The (100) surface of tetragonal Na₃GaI₄ [#139] (9.6 Å film) was studied in PBEsol, where its ionization potential (IP) equals 4.75 eV.

monoclinic SrCa₂YPd [#10] was studied in r2SCAN, where its near-Fermi-level density of states (DOS, window half-width ≈ 0.4 eV) equals 0.843 states/eV per atom.

Within r2SCAN, a Pb substitutional on Ru (Pb_Ru) in L12 NbRu₃ (1 in 24) is found to have an a-axis length of 3.894 Å, an average distance from the impurity site to the 12 nearest atoms of 2.852 Å and a relative change in volume per atom of 1.774 %.

orthorhombic MnFe₂Ni₃ [#38] was studied in PET-OMat-S (machine-learned potential) (remark: without LO-TO splitting), where its highest optical phonon frequency at Γ equals 287 cm⁻¹.

Within PBEsol, the (110) surface of tetragonal MgZrPd₂ [#123] (4.5 Å film) is found to have an electron work function of 3.74 eV.

Within PBEsol, hexagonal Zr₄ZnInC₂ [#187] is found to have a bulk modulus B of 122 GPa.

Within PBE0, a neutral Ar interstitial in ZrVO4 [C2/m] (36-atom cell) is found to have a theoretical largest energy gap near the Fermi level of 3.843 eV, a theoretical energy of the lowest unoccupied state relative to the highest occupied state of 3.843 eV, a net spin magnetization integrated over the cell of 6 Bohr magnetons and a maximum site-projected spin moment of 0.793 Bohr magnetons.

The (101̄0) surface of trigonal AlGeO₃ [#162] (16.8 Å film) was studied in LAK, where its ionization potential (IP) equals 6.99 eV.

A thin film exposing the (010) face of ReFeP (about 8 Å thick, with Cr for the outermost Fe) was studied in PBEsol, where its electron work function equals 4.54 eV.

Within mBEEF, NiAs-type titanium(II) sulfide is found to have a near-Fermi-level density of states (DOS, window half-width ≈ 0.4 eV) of 0.609 states/eV per atom.

Within PBEsol, a neutral vacancy on the Co sublattice (V_Co) (next to 4 Ge) in tetragonal Ca₂Co₄Ge₃P [#99] (40-atom cell, from the pure elements) is found to have a formation energy E_f of 1.06 eV.

Within r2SCAN, the (100) surface of monoclinic InAl₄As₃Sb₂ [#5] (14.1 Å film) (remark: doubtful: this method may have relaxed the cell to another structure than the given one) is found to have an ionization potential (IP) of 5.03 eV.

Within PBEsol, orthorhombic Cd₅S₃Se₂ [#71] is found to have a ΔH_f of -0.51 eV atom⁻¹.

A neutral vacancy on the F sublattice (V_F) (site 3 of 3) in monoclinic KFeAgF₆ [#5] (27-atom cell) was studied in r2SCAN+rVV10, where its maximum site-projected spin moment equals 4.101 Bohr magnetons.

Within r2SCAN+D3(BJ)-ATM, a neutral O interstitial in Ga3PSb2 [R3] (24-atom cell, from the pure elements) is found to have a formation energy E_f of -2.06 eV.

Within vdW-DF3-opt2, Ge7Si2C3 [Cm] is found to have a near-Fermi-level density of states (DOS, window half-width ≈ 0.4 eV) of 0.065 states/eV per atom.